formula	system	method	remark	result
HF-mediated Ga–N bond scission in the GaN model cluster GaCl2(H2O)-NH2 in water	pathway with the entering group first bound to the metal, at 1 M etchant with 3 more explicit waters	ωB97M-V/SMD//B3LYP-D4	this method missed its lab check; includes the metal's uptake of water; the metal may hold too few waters	electronic energy of the reactant complex relative to the separated reactants -36.6 kJ/mol; electronic energy of the first transition state relative to the separated reactants (Ga-F forms and H transfer) -22.9 kJ/mol; electronic energy of the intermediate relative to the separated reactants (with the bond whole and a new group other than water on the metal) -52.9 kJ/mol; electronic energy of the second transition state relative to the separated reactants (Ga-N breaks and H transfer) -5.4 kJ/mol; electronic energy of the product complex relative to the separated reactants -67.9 kJ/mol
cleavage of the Si–Sn bond by aqueous F⁻ in the SiH2(OH)-SnH3 cluster model of SiGeSn	adduct-free direct pathway, 1 M etchant, 3 added explicit waters	ωB97M-V/SMD//B3LYP-D4	this method missed its lab check	electronic energy of the reactant complex relative to the separated reactants -48.3 kJ/mol; electronic energy of the first transition state relative to the separated reactants (Si-F forms and Si-Sn breaks) -22.0 kJ/mol; electronic energy of the intermediate relative to the separated reactants (with the bond broken and a new group on the center) -85.1 kJ/mol; electronic energy of the second transition state relative to the separated reactants (H transfer) -30.6 kJ/mol; electronic energy of the product complex relative to the separated reactants -106.2 kJ/mol
H2SO4-mediated Si–N bond cleavage in the Si(NHSiH3)3-NH2 cluster model of SiN_x in water	associative reaction path, 1 M etchant as a preformed complex, 3 added explicit waters	ωB97M-V/SMD//B3LYP-D4	this method missed its lab check	electronic energy of the reactant complex relative to the separated reactants -99.1 kJ/mol; electronic energy of the first transition state relative to the separated reactants (Si-O forms and H transfer) -77.7 kJ/mol; electronic energy of the first intermediate relative to the separated reactants (adduct) -97.4 kJ/mol; electronic energy of the second transition state relative to the separated reactants (2 H transfers) -86.6 kJ/mol; electronic energy of the second intermediate relative to the separated reactants (adduct) -130.9 kJ/mol; electronic energy of the third transition state relative to the separated reactants (Si-N breaks) -80.1 kJ/mol
the aqueous cleavage of the Si-O bond of Si(OSiH3)2F-OSiH3 (a cluster model of SiO2) by NH3	3 further explicit waters, etchant at 1 mol/L, associative path	ωB97M-V/SMD//B3LYP-D4	this method missed its lab check	electronic energy of the reactant complex relative to the separated reactants -34.9 kJ/mol; electronic energy of the first transition state relative to the separated reactants (Si-N forms) -13.6 kJ/mol; electronic energy of the first intermediate relative to the separated reactants (adduct) -52.4 kJ/mol; electronic energy of the second transition state relative to the separated reactants (Si-O forms) -29.7 kJ/mol; electronic energy of the second intermediate relative to the separated reactants (adduct) -50.6 kJ/mol; electronic energy of the third transition state relative to the separated reactants (3 H transfers) -8.0 kJ/mol
reaction of the SiGe model cluster Ge(SiH3)(OH)2-SiH3 with OH⁻ and N(CH3)4⁺ in water that breaks the Ge–Si bond	associative reaction path, 1 M etchant as a preformed complex, 3 added explicit waters	ωB97M-V/SMD//B3LYP-D4	this method missed its lab check	electronic energy of the reactant complex relative to the separated reactants -64.8 kJ/mol; electronic energy of the first transition state relative to the separated reactants (Ge-O forms and 2 H transfers) -29.5 kJ/mol; electronic energy of the first intermediate relative to the separated reactants (adduct) -53.0 kJ/mol; electronic energy of the second transition state relative to the separated reactants (Ge-Si breaks) -11.1 kJ/mol; electronic energy of the second intermediate relative to the separated reactants (with the bond broken and a new group on the center) -10.6 kJ/mol; electronic energy of the third transition state relative to the separated reactants (H transfer) 11.3 kJ/mol
In-Sb hydrolysis step in acidic wet etching of InSb (modeled by the In(OH)2(H2O)-SbH2 cluster) with aqueous H3O⁺	1 M etchant, +3 explicit H2O, hydrolytic cleavage	ωB97M-V/SMD//B3LYP-D4	this method missed its lab check; includes the metal's uptake of water; the metal may hold too few waters	electronic energy of the reactant complex relative to the separated reactants -122.1 kJ/mol; electronic energy of the first transition state relative to the separated reactants (3 H transfers) 22.4 kJ/mol; electronic energy of the intermediate relative to the separated reactants (with the bond whole and no new group other than water on the metal) -28.7 kJ/mol; electronic energy of the second transition state relative to the separated reactants (In-Sb breaks) -7.2 kJ/mol; electronic energy of the product complex relative to the separated reactants -37.1 kJ/mol
Si-N hydrolysis step in acidic wet etching of SiCN (modeled by the Si(NH2)3-N(CH3)SiH3 cluster) with aqueous H3O⁺	explicit solvation by 3 further H2O, 1 mol dm⁻³ etchant, by an associative mechanism	ωB97M-V/SMD//B3LYP-D4	this method missed its lab check	electronic energy of the reactant complex relative to the separated reactants -92.3 kJ/mol; electronic energy of the first transition state relative to the separated reactants (Si-O forms) -85.9 kJ/mol; electronic energy of the first intermediate relative to the separated reactants (adduct) -100.1 kJ/mol; electronic energy of the second transition state relative to the separated reactants (H transfer) -78.8 kJ/mol; electronic energy of the second intermediate relative to the separated reactants (adduct) -80.7 kJ/mol; electronic energy of the third transition state relative to the separated reactants (2 H transfers) -68.6 kJ/mol
the aqueous oxidation of the Ge-H bond of Ge(GeH3)2(SiH3)-H (a cluster model of SiGe) by HO2⁻	3 further explicit waters, etchant at 1 mol/L, one-step oxidation	ωB97M-V/SMD//B3LYP-D4	this method missed its lab check	electronic energy of the reactant complex relative to the separated reactants -28.6 kJ/mol; electronic energy of the product complex relative to the separated reactants -387.7 kJ/mol